| Compound | Space group | System | Theory | Remark | Result |
|---|---|---|---|---|---|
| Ru3PtGeSi3 | - | (110) film, about 11 Å thick, with Pb for the outermost Si | LDA | doubtful | density of states within about 0.2 eV of the Fermi level 0.392 states/eV per atom |
| AlInBSb₃(010) surface | No. 44 | slab thickness = 8.3 Å | v2-sregTM | - | density of states within about 0.2 eV of the Fermi level 0.140 states/eV per atom |
| Ba2Pd6GaAs | R-3m | - | r2SCAN | - | density of states within about 0.2 eV of the Fermi level 0.291 states/eV per atom |
| Al₃PdZr₂(101̄0) surface | No. 194 | slab thickness = 13.9 Å | HSE06 | - | density of states within about 0.2 eV of the Fermi level 0.644 states/eV per atom |
| Ir₂CaB₂ | - | slab model of the (010) surface, ~9 Å thick, outermost Ca replaced by Gd | HSE12s | - | density of states within about 0.2 eV of the Fermi level 0.261 states/eV per atom; spin polarisation near the Fermi level 2.28 %; largest spin moment on one atom 7.095 μB |
| Ni₂ZrSi₂(100) surface | No. 129 | slab thickness = 7.6 Å | r2SCAN+rVV10 | - | density of states within about 0.2 eV of the Fermi level 0.543 states/eV per atom |
| Ir₃FeRu | No. 12 | - | HSE06 | - | density of states within about 0.2 eV of the Fermi level 0.605 states/eV per atom; spin polarisation near the Fermi level -2.43 %; largest spin moment on one atom 3.437 μB |
| Ga₂Cu₃Mg(101̄0) surface | No. 194 | slab thickness = 3.6 Å | PBEsol | doubtful | density of states within about 0.2 eV of the Fermi level 0.417 states/eV per atom |
| BaAg2In2 | P4/nmm | (100) surface, 9.5 Å film | vdW-DF3-opt1 | - | density of states within about 0.2 eV of the Fermi level 0.780 states/eV per atom |
| Cr₂V₃(001) surface | No. 139 | slab thickness = 7.3 Å | r2SCAN | - | density of states within about 0.2 eV of the Fermi level 1.042 states/eV per atom |
| Pt₃O₄(111) surface | No. 223 | slab thickness = 4.8 Å | LDA | - | density of states within about 0.2 eV of the Fermi level 1.298 states/eV per atom |
| LaCaSi₂(001) surface | No. 63 | slab thickness = 13.1 Å | GAM | - | density of states within about 0.2 eV of the Fermi level 0.556 states/eV per atom |
| In₂Rh | - | slab model of the (101̄0) surface, ~13 Å thick, outermost In replaced by Al | PBEsol | - | density of states within about 0.2 eV of the Fermi level 0.425 states/eV per atom |
| Rh₃Ti(111) surface | No. 221 | slab thickness = 13.2 Å | optB88-vdW | - | density of states within about 0.2 eV of the Fermi level 1.018 states/eV per atom |
| Al₄Pt₂RhRu(110) surface | No. 99 | slab thickness = 4.3 Å | r2SCAN | doubtful | density of states within about 0.2 eV of the Fermi level 0.557 states/eV per atom |
| TiNb2Ru3 | P-3m1 | - | PBEsol | - | density of states within about 0.2 eV of the Fermi level 1.302 states/eV per atom |
| Ga₄IrFeY₂(110) surface | No. 38 | slab thickness = 8.9 Å | r2SCAN+rVV10 | not the ground state | density of states within about 0.2 eV of the Fermi level 0.561 states/eV per atom; spin polarisation near the Fermi level -13.16 %; largest spin moment on one atom 2.920 μB |
| AgNiTi(110) surface | No. 107 | slab thickness = 6.7 Å | PBEsol | - | density of states within about 0.2 eV of the Fermi level 0.778 states/eV per atom |
| Ni₄Pd₄Rh(110) surface | No. 139 | slab thickness = 11.2 Å | r2SCAN | - | density of states within about 0.2 eV of the Fermi level 1.004 states/eV per atom; largest spin moment on one atom 1.090 μB |
| MoNbSi(101̄0) surface | No. 189 | slab thickness = 17.9 Å | PBEsol | - | density of states within about 0.2 eV of the Fermi level 0.521 states/eV per atom |
| DyLiSe₂ | No. 166 | - | PBEsol+SOC | - | density of states within about 0.2 eV of the Fermi level 1.424 states/eV per atom; largest spin moment on one atom 4.648 μB; largest orbital moment on one atom, in size 3.008 μB |
| Ti2ZrMoC4 | R3m | (11-20) surface, 7.8 Å film | BEEF-vdW | - | density of states within about 0.2 eV of the Fermi level 0.373 states/eV per atom |
| AgPdLa₂Ge₂(112̄0) surface | No. 187 | slab thickness = 4.4 Å | HSE06 | - | density of states within about 0.2 eV of the Fermi level 0.740 states/eV per atom |
| Ni₃CoFe(110) surface | No. 107 | slab thickness = 6.9 Å | TM | - | density of states within about 0.2 eV of the Fermi level 1.129 states/eV per atom; spin polarisation near the Fermi level -69.37 %; largest spin moment on one atom 3.018 μB |
| In₄Ag₂RhBa | No. 166 | - | HSE06 | - | density of states within about 0.2 eV of the Fermi level 0.328 states/eV per atom |
| Bi | P63/mmc | (10-10) surface, 9.3 Å film | PBEsol | doubtful | density of states within about 0.2 eV of the Fermi level 0.265 states/eV per atom |
| Co2NiAl3 | P4/mmm | (110) surface, 8.0 Å film | HSE06 | - | density of states within about 0.2 eV of the Fermi level 0.338 states/eV per atom |
| NbTe₂ | No. 187 | two-dimensional structure, 1 layer thick | HSEsol | - | density of states within about 0.2 eV of the Fermi level 0.801 states/eV per atom |
| Al₄Pt₂Rh(0001) surface | No. 166 | slab thickness = 13.7 Å | r2SCAN+SOC | - | density of states within about 0.2 eV of the Fermi level 0.129 states/eV per atom |
| Pd4Au3 | - | (001) film, about 10 Å thick ({110} on the underlying cubic axes), with Pt for the outermost Pd | OFR2 | - | density of states within about 0.2 eV of the Fermi level 1.212 states/eV per atom |
| GeSeTe | No. 11 | - | rVV10 | - | density of states within about 0.2 eV of the Fermi level 0.063 states/eV per atom; shear modulus (Hill average) 15.01 GPa; Young's modulus (Hill average) 37.89 GPa; Poisson's ratio (Hill average) 0.262 |
| Zr₃CAs(110) surface | No. 63 | slab thickness = 6.6 Å | PBEsol | - | density of states within about 0.2 eV of the Fermi level 0.823 states/eV per atom |